[DFT (PBE)] La2SSe2 (#187), -2.4% biaxial strain in the (10-10) plane: mean atomic volume = 34.3 Å^3/atom